According to SevenNet-0 (machine-learned potential), orthorhombic Hf2 K1 O6 Sc1 (Imm2) has an E_f of -3.23 eV/atom.
According to PBEsol, Rb5NaH6 (P-62m) has an E_f of -0.15 eV/atom.
At the LDA level, cubic Ba4 O1 Te3 (Pm-3m) (remark: doubtful: it includes the strain energy of another functional's geometry) shows an E_f of -1.69 eV/atom.
At the r2SCAN level, cubic Au2 In1 Pd1 (Fm-3m) shows an E_f of -0.25 eV/atom.
At the PBEsol+D3(BJ) level, MgCdZnSe3 (P3m1) shows an E_f of -0.73 eV/atom.
At the LDA level, trigonal Al3 Ga1 In2 P6 (P3m1) (remark: doubtful: it includes the strain energy of another functional's geometry) shows an E_f of -0.40 eV/atom.
At the optB88-vdW level, orthorhombic Cl2 Pb2 Si1 Sr1 (Immm) shows an E_f of -1.04 eV/atom.
At the PET-OMAD-S (machine-learned potential) level, monoclinic Si4 Sr3 Y1 (Cm) shows an E_f of -0.56 eV/atom.
According to r2SCAN, BaCuBi (P-6m2) has an E_f of -0.67 eV/atom.
According to optB88-vdW, Au4TeSe (P4mm) has an E_f of 0.18 eV/atom.
At the LDA level, hexagonal Al1 Mg2 Zn1 (P6_3/mmc) (remark: doubtful: it includes the strain energy of another functional's geometry) shows an E_f of 0.04 eV/atom.
According to SCAN, Cd2AsAt (I-42d) has an E_f of -0.38 eV/atom.
At the SevenNet-0+D3(BJ) (machine-learned potential) level, BaBeSnO4 (Cm) shows an E_f of -2.33 eV/atom.
According to optB86b-vdW, W2Cu3Zn (P4/mmm) has an E_f of 0.21 eV/atom.
At the mBEEF level, trigonal Hg6 S5 Se1 (P31m) (remark: doubtful: it includes the strain energy of another functional's geometry) shows an E_f of -0.16 eV/atom.
According to PBEsol, hexagonal Al1 Au2 Ca1 (P6_3/mmc) has an E_f of -0.67 eV/atom.
At the HSE06 level, rhombohedral Cu1 Ni1 Sr2 (R3m) shows an E_f of -0.04 eV/atom.
At the r2SCAN level, trigonal Al1 In3 P2 Sb2 (P3m1) shows an E_f of -0.28 eV/atom.
At the r2SCAN level, Zr3In2Si (P4/mmm) shows an E_f of -0.47 eV/atom.
According to PET-OMAD-S (machine-learned potential), orthorhombic In2 La1 (Imma) has an E_f of -0.52 eV/atom.
At the PET-OMat-S (machine-learned potential) level, tetragonal Cu2 W1 (I4/mmm) shows an E_f of 0.26 eV/atom.
According to TM, tetragonal Ba1 Ru2 Sb2 (I4/mmm) has an E_f of -0.47 eV/atom.
At the r2SCAN+rVV10 level, tetragonal Hf1 Ni2 Si2 (I4/mmm) shows an E_f of -0.79 eV/atom.
At the r2SCAN-L level, Hf2Pd (I4/mmm) shows an E_f of -0.48 eV/atom.
According to PBEsol, tetragonal Ag1 Cl7 Rb2 (I4/mmm) has an E_f of -1.00 eV/atom.
At the r2SCAN level, monoclinic Cl4 Cs2 I2 Th1 (C2/m) shows an E_f of -2.27 eV/atom.
According to optB86b-vdW, ScZrAuZn (P4mm) (remark: doubtful: it includes the strain energy of another functional's geometry) has an E_f of -0.51 eV/atom.
According to RPA@r2SCAN, hexagonal B4 V1 Y1 (P6/mmm) has an E_f of -0.69 eV/atom.
At the r2SCAN+SOC level, tetragonal Cu1 Ge2 N1 Zr1 (P4/mmm) shows an E_f of 0.12 eV/atom.
According to PBEsol, orthorhombic Ge1 Sn3 Ta4 (Cmmm) has an E_f of 0.16 eV/atom.
According to PET-OMat-S (machine-learned potential), Ag2ScGaSSe3 (P1) has an E_f of -0.73 eV/atom.
At the HSE06 level, monoclinic C1 K2 N2 (C2/m) shows an E_f of -0.50 eV/atom.